Simulation summary

We ran ωB97M-V//ωB97X-D3(BJ) on the reactant complex of the gas-phase reaction Hf(CH3O)(MeCp)2(CH3) + SiH3NHSiH3 → Hf(N(SiH3)2)(CH3O)(MeCp)2 + CH4 (singlet; second reactant: a molecular model of an imide bridge; surface modeled: silicon nitride) (remark: not checked against measurements) and found that its relative enthalpy ΔH at 298 K (isolated reactants taken as zero) is -31.8 kJ/mol.
We ran ωB97M-V//ωB97X-D3(BJ) on the oxidative addition Ir(acac)(CO)₂ (g) + Si₂H₆ (g) → Ir(SiH₃)₂(acac)(CO)₂ (g) (acac: acetylacetonate) and found that its Eckart-barrier tunneling enhancement factor at the highest saddle point at 100 °C is 1, its Eckart-barrier tunneling enhancement factor at the highest saddle point at 200 °C is 1, its Eckart-barrier tunneling enhancement factor at the highest saddle point at 300 °C is 1 and its Eckart-barrier tunneling enhancement factor at the highest saddle point at 400 °C is 1.
When gaseous ZnEt(OSiH3)⁺ (doublet, cation of: ethyl(siloxo)zinc) is calculated with ωB97X-D3(BJ), the distance from central Zn to ligand C is 2.121 Å, the internuclear separation R(Zn–O) is 1.730 Å and the bond angle ∠(C–Zn–O) is 176 deg.
When the reaction O-H* + InMe3 → O-InMe2* + CH4 (first ligand exchange) on hydroxyl-terminated α-Al₂O₃(0001), 15.3 bridging OH per nm² (1.37 nm² cell) is calculated with r2SCAN+rVV10, the qB(reacting H, TS) is 0.49 e, the qB(reacting In, TS) is 1.47 e and the qB(reacting C, TS) is -0.42 e.
We ran transition-state theory on optB88-vdW//r2SCAN+rVV10 on the reaction [C4H10O3Si]H* + RuO4 → [C4H10O3Si]ORuO2(OH)* at a full inhibitor layer of butyltrihydroxysilane (bound by Si(nBu)(OH)3 → SiC4H11O3* + H*; 2.8 per nm²) on methylated a-SiO₂ (SiOCH model) with 2.8 Si-CH₃ and 1.4 OH per nm² (1.45 nm² cell, gas at 10 Pa) (remark: not checked against measurements; an unconfirmed saddle; one patch of a glass that a learned potential made; the product can fall back, so it assumes a further step that takes 1 s; the slab may have a lower form; with estimated vibrations) and found that its lg(r_net / s⁻¹) per site, competing pathways excluded, T = 150 °C is -4.0, its lg(r_net / s⁻¹) per site, competing pathways excluded, T = 250 °C is -5.4 and its lg(r_net / s⁻¹) per site, competing pathways excluded, T = 350 °C is -6.6.
We ran LAK on Ti2Ni-type CoHf₂ (r2SCAN structure) and found that its ballistic-limit conductance per cross-sectional area, current crossing the (001) plane is 0.284 ×10¹⁵ S/m², its ballistic-limit conductance per cross-sectional area, current crossing the (110) plane is 0.307 ×10¹⁵ S/m² and its ballistic-limit conductance per cross-sectional area, current crossing the (111) plane is 0.320 ×10¹⁵ S/m².
We ran r2SCAN+rVV10 on HfCl4 adsorbed on bare W(110) (coverage 0.88 per nm², intact) and found that its Q_Bader(adsorbate), net is -0.65 e and its Φ(with adsorbate) − Φ(without adsorbate) is 0.20 eV.
We ran ωB97M-V//ωB97X-D3(BJ) on the gas-phase dissociative ionization e⁻ + SiCl2(NCMe) → SiCl(NCMe)⁺ + Cl + 2 e⁻ (NCMe: acetonitrile) (remark: not checked against measurements) and found that its thermodynamic threshold energy at 0 K is 10.10 eV.
When adsorbed layer of N atoms on Hf/N-terminated HfN(100) (1.03 nm² cell) is calculated with rev-vdW-DF2 (remark: not checked against measurements; the surface itself rearranges; the program warned about an electronic state; may be far too high, as forms that rebuild the surface were set aside), the ΔEf per adsorbate at 5.8 nm^-2 vs. N₂(g), mean is 0.45 eV, the ΔEf per adsorbate at 7.8 nm^-2 vs. N₂(g), mean is 0.48 eV and the ΔEf per adsorbate at 9.7 nm^-2 vs. N₂(g), mean is 0.50 eV.
When the gas-phase dissociative ionization e⁻ + CHF2CF2CH2F → CH2FCF2⁺ + CHF2 + 2 e⁻ (parent molecule: 1,1,2,2,3-pentafluoropropane) is calculated with CCSD(T)//ωB97X-D3(BJ), the thermodynamic threshold energy at 0 K is 12.34 eV.
We ran r2SCAN+rVV10 on wurtzite Al₀.₇₅Sc₀.₂₅N with 8.33% of the anions replaced by P (stress-free, one quasi-random Al36Sc12P4N44 cell) and found that its effective coordination number of Al is 3.8, its d_mean(Al), bond length is 1.909 Å, its effective coordination number of Sc is 3.8, its d_mean(Sc), bond length is 2.114 Å, its effective coordination number of N is 3.8 and its d_mean(N), bond length is 1.934 Å.
We ran transition-state theory on r2SCAN+rVV10 on the etch step *NbOCl + *Cl → NbOCl2(g) (the Nb is an adatom, and takes Cl from the terrace) on Nb(110) with 0.8 Cl/nm² on the terrace (1.23 nm² cell) (remark: not checked against measurements; the products lie above the transition state; the saddle may be that of another motion) and found that its decimal logarithm of the rate constant for surmounting the barrier (s⁻¹) at T = 25 °C is 3.4, its decimal logarithm of the rate constant for surmounting the barrier (s⁻¹) at T = 250 °C is 7.3 and its decimal logarithm of the rate constant for surmounting the barrier (s⁻¹) at T = 600 °C is 9.4.
We ran DFT (PBEsol) on the Cr_Si defect in 4H-silicon carbide (4H polytype, hexagonal (h) Si site, neutral, 2 unpaired electrons) (remark: from a small supercell, whose images affect the defect strongly) and found that its minimum principal value of the onsite force-constant tensor Φii of the chromium atom is 20.8 eV/Å², its on-site IFC of Cr (intermediate axis) is 20.9 eV/Å² and its on-site force constant of Cr along the stiffest direction is 20.9 eV/Å².
We ran r2SCAN+rVV10 on the Ruddlesden-Popper phase Sr₂ZrO₄ ((001) film at +2% biaxial strain, space group P42/ncm) (remark: not checked against measurements) and found that its average bond length at the Sr sites is 2.611 Å, its shortest Sr–ligand distance is 2.391 Å, its effective coordination number of Sr is 6.2, its maximum atomic displacement of Sr relative to its ideal position is 0.17 Å, its average bond length at the Zr sites is 2.111 Å and its shortest Zr–ligand distance is 2.083 Å.
We ran HISS + transition-state theory with r2SCAN prefactors on an O vacancy in amorphous In-Ga-Zn oxide (In:Ga:Zn = 1:2:1) (remark: a learned potential made the glass; not checked against measurements) and found that its σEa of the defect diffusion coefficient over samples, charge +2, 100 to 400 °C is 0.26 eV.
We ran ωB97M-V//ωB97X-D3(BJ) on gaseous SSCl (name: chlorosulfidosulfur) (remark: not checked against measurements; a ground state's spin is unsure) and found that its adiabatic electron affinity EA_ad is 2.27 eV.